Simulation summary

r²SCAN predicts that SiC4H8Br4 (P-421c) has a shear modulus μ of 3 GPa and a Young's modulus of elasticity of 8 GPa.
r²SCAN predicts that Ti4Co4Ge7 (I4/mmm) has a magnetic moment per atom of 0.00 μB/atom.
r²SCAN+U predicts that Cu2CoSiO5 (C2/m) has a maximum local magnetic moment of 2.61 μB, a net magnetization of 0.00 T and an energy by which FM order is favored over the best competing order of -7 meV per magnetic atom.
r²SCAN gives La2Co2O3Te2 (I4/mmm) a B_0 of 79 GPa.
r²SCAN gives half-Heusler CaAuBi an E_f of -0.81 eV per atom.
r²SCAN gives Cr23C6-type Sc2Ni21B6 a B_0 of 230 GPa.
r²SCAN+rVV10 gives Sr4SbAsO (I4mm) a magnetic moment per atom of 0.00 μB/atom.
r²SCAN predicts that TbAgSn (P63mc) has an average volume per atom of 23.8 Å^3/atom.
r²SCAN gives Rh6Pb2B (Fm-3m) a ρ_calc of 12.90 g/cm^3, an energy above the convex hull of competing phases of 2 meV/atom, an atomisation energy per atom of 5.14 eV per atom and a density of states at the Fermi level of 0.50 per eV per atom.
PBEsol+DMFT at 600 K with a fixed double counting, paramagnetic gives L12-ordered CoPt3 a DMFT-calculated electronic gap of the paramagnet of 0.0 eV, a largest instantaneous local magnetic moment along one axis from DMFT of 1.98 μB and a maximum persistent local moment μ_loc (one Cartesian component, paramagnetic DMFT) of 1.74 μB.
r²SCAN gives Ba2RhO4 (I4/mmm) an average volume per atom of 15.3 Å^3/atom.
r²SCAN gives Bi2FeGaO6 (R3) a maximum local magnetic moment of 3.83 μB, a net magnetization of 0.00 T and an energy by which FM order is favored over the best competing order of -24 meV per magnetic atom.
HSE06 gives vanadium(IV) oxyfluoride (I4cm) a calculated E_g of 3.98 eV.
the RPA on a second structure type (on r²SCAN's orbitals) predicts that KCdAs (P4/nmm) has a relative energy ΔE of the half-Heusler structure (RPA) of 261 meV/atom.
AFQMC on cohesion (against r²SCAN) gives Sr2MgTeO6 (C2/m) an AFQMC correction to the cohesive energy of -0.04 eV per atom.
r²SCAN predicts that Ba2CoNi4Si4 (C2/m) (remark: the magnetic order is undecided) has a maximum local magnetic moment of 0.67 μB, a net magnetization of 0.03 T, a magnitude of the spin polarisation P at the Fermi energy of 13 % and an energy by which FM order is favored over the best competing order of 0.0 meV per magnetic atom.
r²SCAN predicts that molybdenum hemicarbide (P-31m) has a magnetic moment per atom of 0.00 μB/atom.
r²SCAN predicts that V5Pt(201) surface (C2/m) has a surface energy of 2.80 J m-2.
r²SCAN gives Mn5Al (P4/mmm) a B_0 of 67 GPa.
DFT (HSE06) predicts that In3VO6 (R-3) has a HSE06 band gap before the G0W0 quasiparticle correction of 1.54 eV.
r²SCAN predicts that the (10-13) surface of UPt3 (P63/mmc) has a surface energy of 1.61 J m-2.
r²SCAN gives Pr2SnSi2S8 (Cc) a B_0 of 34 GPa.
r²SCAN+DMFT at 600 K with a fixed double counting gives Fe3Rh4Al (P4/mmm) a minimum of the magnetic-ion character at the VBM and at the CBM (DMFT, 0 if gapless or if the gap is set by a wide band) of 0.00 % and a mean long-time local moment on iron in dynamical mean-field theory of 2.85 μB.
r²SCAN gives TiFe (Pm-3m) a mean linear thermal expansion coefficient at room temperature within the full quasi-harmonic approximation (r2SCAN) of 6.7 ppm/°C and a fraction of the positive contribution to thermal expansion canceled by modes with negative Grüneisen parameters at room temperature (r2SCAN) of 0.00 %.
r²SCAN predicts that Ba3Sc2S6 (I4/mmm) has a B_0 of 52 GPa.
r²SCAN predicts that TmMn6InSn5 (P-6m2) has an E_f of -0.19 eV per atom.
r²SCAN+rVV10 gives rock salt strontium monoselenide an E_f of -2.39 eV per atom. In experiments on it, the formation enthalpy is -385.8 kJ/mol (298 K).
r²SCAN gives ScMo2O6 (P42/mnm) (no spin) a ρ_calc of 5.45 g/cm^3, an atomisation energy per atom of 6.10 eV per atom and a density of states at the Fermi level of 0.286 per eV per atom.
r²SCAN gives Ni3FeS4 (P-43m) an E_f of -0.46 eV per atom.
r²SCAN predicts that arsenopyrite-type RuSbTe(001) surface has a surface energy of 0.86 J m-2.
a learned potential, Reuss's bound at 300 K, on a structure that the potential relaxed and DFT didn't gives CuZn2GaTe4 (I-42m) a K_R (300 K, MLIP) of 52.7 GPa.
r²SCAN predicts that Ca2ZnN (Cmcm) has an E_f of -0.66 eV per atom.